Simulation summary

| compound | symmetry | system | functional | remark | result |
|---|---|---|---|---|---|
| W(BO3)2 | #12 | - | HSE06 hybrid DFT | - | calculated energy band gap of an isolated layer 3.01 eV |
| Nd(IO3)3 | #14 | fluorine atom occupying an oxygen lattice site, 4e Wyckoff site, (x, y, z) = (0.13, 0.6, 0.49) | r2SCAN with HSE06 band edges | further charges may be stable | emission linewidth at 300 K for hole capture by the -1 charge state 0.60 eV |
| Ca4MgSi2N6 | #70 | lithium atom occupying a magnesium lattice site | r2SCAN with HSE06 band edges | further charges may be stable | acceptor ionization energy (0/-1) 0.58 eV; Ec − ε(0/-1) 3.06 eV |
| monazite LaPO4 | - | (001) facet, O termination above 2 O | r2SCAN meta-GGA | - | filled surface-state position with respect to the VB maximum 0.31 eV; depth of empty surface states below the conduction band minimum 0.13 eV; mean of the two principal surface stresses (tension positive) 1.7 N/m |
| MgSi2B12 | #62 | aluminum atom occupying a silicon lattice site, 4c site (0.08, 0.25, 0.87), most favorable growth conditions for this defect | r2SCAN with HSE06 band edges | - | defect formation energy with EF halfway between the VBM and CBM 2.09 eV |
| monoclinic HfO2 | - | pair made of a strontium atom occupying a hafnium lattice site and a lanthanum atom occupying a hafnium lattice site | PBE0 | the host may rearrange around La_Hf–Sr_Hf(-1); the host may rearrange around Sr_Hf(0) | binding energy Eb for La_Hf′ + Sr_Hf^{×} -> (La_Hf-Sr_Hf)′ (positive = bound) 0.56 eV |
| BaZn(CN2)2 | #61 | (010) facet, N termination above Ba, from the bulk band edges | HSE06 hybrid DFT | - | E_vac − E_VBM 5.27 eV |
| Ca2B6O11 | #14 | native calcium interstitial, Δμ at the growth limit of lowest defect ΔHf | r2SCAN with HSE06 band edges | - | defect formation energy with EF halfway between the VBM and CBM 2.80 eV |
| YMgCu4 | F-43m | (110) surface, ending in 2 Cu over YMgCu2 and, on the other side, ending in YMgCu2 over 2 Cu | r2SCAN meta-GGA | - | mean surface excess energy per unit area 1.55 J/m^2; half the trace of the mean surface stress tensor (tensile positive) 0.8 N/m |
| Pt2PdSn | #123 | (001) facet, 2 Pt termination above PdSn | r2SCAN meta-GGA | - | electron work function 5.52 eV |
| SrV(PO4)2 | C2/m | (101) surface, ending in 2 O over 2 O and P | r2SCAN+U | - | local magnetic moment of the topmost V atoms 0.80 μB |
| In1.5Sc0.5Si2O7 | #12 | substitutionally disordered alloy | r2SCAN meta-GGA | - | alloy formation energy relative to the end members 1.5 meV per atom; interaction parameter Ω 0.045 eV per shared site; mass per unit volume 4.61 g/cm3; V/V_Vegard − 1 0.1 % |